* Cr2S3 [C2/m], transition: Néel: PBE force theorem, Monte Carlo Néel temperature from the magnetic force theorem 183 K; vs expt.: Cr2S3 (hexagonal): Néel temperature 125 K